First-principles data

DFT-r2SCAN gives theta-Al2O3 (C2/m) a mass density of 3.62 g/cm³, a decomposition energy ΔE_d (compound minus competing phases) of 21 meV/atom and an E_coh of 6.43 eV per atom. When it is measured, the density is 3600 kg/m³, or 3.6 g/cm³ (θ, approximate value). When Al2O3 (phase not stated) is measured, the cohesive energy is 3077 kJ/mol (298 K, atomisation enthalpy at 25 C, from thermochemical cycle).
DFT-r2SCAN gives the osmium niobium oxide OsNbO4 (C2/m) a mass density of 8.54 g/cm³, a decomposition energy ΔE_d (compound minus competing phases) of 176 meV/atom, an E_coh of 6.22 eV per atom and a Fermi-level density of states of 0.37 per eV per atom.
DFT-r2SCAN predicts that intermetallic Mg3W5Ag2 (Cmme) has a mass density of 11.88 g/cm³, a decomposition energy ΔE_d (compound minus competing phases) of 109 meV/atom, an E_coh of 5.05 eV per atom and a Fermi-level density of states of 0.33 per eV per atom.
DFT-r2SCAN gives the manganese iron hydride MnFe6H (I4/mmm) a mass density of 7.51 g/cm³, a decomposition energy ΔE_d (compound minus competing phases) of 51 meV/atom, an E_coh of 4.16 eV per atom and a Fermi-level density of states of 0.65 per eV per atom.
DFT-r2SCAN predicts that Fe2CuGe (P4/mmm) has a mass density of 8.36 g/cm³, a decomposition energy ΔE_d (compound minus competing phases) of 37 meV/atom, an E_coh of 4.29 eV per atom and a Fermi-level density of states of 0.40 per eV per atom.
r²SCAN+rVV10 gives SrY2Te4 (Cmcm) a mass density of 5.39 g/cm³, a decomposition energy ΔE_d (compound minus competing phases) of 13 meV/atom and an E_coh of 4.73 eV per atom.
DFT-r2SCAN gives the sodium gold hafnium oxide NaAuHfO3 (P-1) a mass density of 8.39 g/cm³, a decomposition energy ΔE_d (compound minus competing phases) of 80 meV/atom and an E_coh of 5.57 eV per atom.
DFT-r2SCAN gives intermetallic SrCu2Sn2Bi4 (P21/m) a mass density of 8.73 g/cm³, a decomposition energy ΔE_d (compound minus competing phases) of 118 meV/atom, an E_coh of 2.92 eV per atom and a Fermi-level density of states of 0.45 per eV per atom.
DFT-r2SCAN predicts that Mn5Ir2Ga (P-4m2) has a mass density of 10.80 g/cm³, a decomposition energy ΔE_d (compound minus competing phases) of 0 meV/atom, an E_coh of 4.57 eV per atom and a Fermi-level density of states of 0.29 per eV per atom.
DFT-r2SCAN gives Sb2SrTe4 (P-3m1) a mass density of 5.72 g/cm³, a decomposition energy ΔE_d (compound minus competing phases) of 27 meV/atom and an E_coh of 2.93 eV per atom.
r²SCAN+rVV10 gives Cu2O6Se (P-1) a mass density of 4.47 g/cm³ and an E_coh of 3.74 eV per atom.
r²SCAN+rVV10 predicts that the zinc indium chromium sulfide Zn2InCrS5 (I4122) has a mass density of 4.29 g/cm³, a decomposition energy ΔE_d (compound minus competing phases) of 101 meV/atom and an E_coh of 3.65 eV per atom.
DFT-r2SCAN predicts that intermetallic FePd6Au (C2/m) has a mass density of 12.35 g/cm³, a decomposition energy ΔE_d (compound minus competing phases) of 9 meV/atom, an E_coh of 4.21 eV per atom and a Fermi-level density of states of 0.67 per eV per atom.
r²SCAN+rVV10 gives NbCO4 (R-3) a mass density of 3.14 g/cm³, a decomposition energy ΔE_d (compound minus competing phases) of 61 meV/atom and an E_coh of 6.48 eV per atom.
DFT-r2SCAN gives BaO4S (I-4) a mass density of 4.49 g/cm³, a decomposition energy ΔE_d (compound minus competing phases) of 84 meV/atom and an E_coh of 5.07 eV per atom. In the lab, BaO4S (Pnma) shows a cohesive energy of 2929 kJ/mol (298 K, enthalpy of atomisation at 298.15 K). In the lab, BaO4S (barite, Pnma) shows a density of 4.5 g/cm³ (pure).
DFT-r2SCAN predicts that the zirconium niobium carbide ZrNb3C4 (R-3m) has a mass density of 7.44 g/cm³, a decomposition energy ΔE_d (compound minus competing phases) of 9 meV/atom, an E_coh of 7.67 eV per atom and a Fermi-level density of states of 0.34 per eV per atom.
DFT-r2SCAN predicts that intermetallic ScRu3Au (Pc) has a mass density of 11.54 g/cm³, a decomposition energy ΔE_d (compound minus competing phases) of 61 meV/atom, an E_coh of 5.60 eV per atom and a Fermi-level density of states of 0.65 per eV per atom.
r²SCAN+U+rVV10 predicts that the bismuth nickel aluminum oxide BiNi2AlO6 (R3) has a mass density of 7.15 g/cm³ and a decomposition energy ΔE_d (compound minus competing phases) of 43 meV/atom.
r²SCAN+rVV10 predicts that the lanthanum bismuth sulfide La2BiS5 (P21) has a mass density of 5.65 g/cm³, a decomposition energy ΔE_d (compound minus competing phases) of 52 meV/atom and an E_coh of 5.01 eV per atom.
r²SCAN+U predicts that NiO5SiTi (Cc) has a mass density of 4.10 g/cm³ and a decomposition energy ΔE_d (compound minus competing phases) of 67 meV/atom.
DFT-r2SCAN predicts that KLi3ThO4 (P21/m) has a mass density of 5.29 g/cm³ and an E_coh of 5.07 eV per atom.
r²SCAN+rVV10 predicts that the rhodium zinc antimonide RhZn3Sb3 (Pm) has a mass density of 7.51 g/cm³, a decomposition energy ΔE_d (compound minus competing phases) of 87 meV/atom, an E_coh of 2.93 eV per atom and a Fermi-level density of states of 0.25 per eV per atom.
r²SCAN+U predicts that the ruthenium vanadium oxide Ru2VO5 (P-1) has a mass density of 6.05 g/cm³, a decomposition energy ΔE_d (compound minus competing phases) of 158 meV/atom and a Fermi-level density of states of 0.11 per eV per atom.
DFT-r2SCAN predicts that Fe3N2S (Cmc21) has a mass density of 4.81 g/cm³, a decomposition energy ΔE_d (compound minus competing phases) of 62 meV/atom and an E_coh of 4.64 eV per atom.
DFT-r2SCAN gives intermetallic YCu4In (P63mc) a mass density of 8.20 g/cm³, a decomposition energy ΔE_d (compound minus competing phases) of 21 meV/atom, an E_coh of 3.97 eV per atom and a Fermi-level density of states of 0.10 per eV per atom.
DFT-r2SCAN gives intermetallic Fe5OsAl2 (Immm) a mass density of 8.73 g/cm³, a decomposition energy ΔE_d (compound minus competing phases) of 69 meV/atom, an E_coh of 5.00 eV per atom and a Fermi-level density of states of 0.46 per eV per atom.
DFT-r2SCAN predicts that the calcium vanadium phosphide Ca5VP4 (Cm) has a mass density of 2.50 g/cm³, a decomposition energy ΔE_d (compound minus competing phases) of 71 meV/atom, an E_coh of 4.06 eV per atom and a Fermi-level density of states of 0.04 per eV per atom.
r²SCAN+U gives the manganese iron oxide Mn7Fe16O32 (P-1) a mass density of 4.86 g/cm³ and a decomposition energy ΔE_d (compound minus competing phases) of 51 meV/atom.
r²SCAN+rVV10 predicts that the yttrium bismuth cobalt selenide YBiCo2Se5 (Cmcm) has a mass density of 6.62 g/cm³, a decomposition energy ΔE_d (compound minus competing phases) of 152 meV/atom and an E_coh of 4.09 eV per atom.
r²SCAN+rVV10 gives the copper arsenide Cu2As (Fm-3m) (no spin) a mass density of 7.49 g/cm³, an E_coh of 3.76 eV per atom and a Fermi-level density of states of 0.376 per eV per atom.
r²SCAN+rVV10 predicts that As5CdCuSi3 (C2221) has a mass density of 4.86 g/cm³, a decomposition energy ΔE_d (compound minus competing phases) of 38 meV/atom and an E_coh of 3.62 eV per atom.
r²SCAN+rVV10 gives the hafnium tin tungsten selenide Hf2SnW2Se10 (P312) (no spin) a mass density of 7.35 g/cm³, an E_coh of 4.95 eV per atom and a Fermi-level density of states of 0.128 per eV per atom.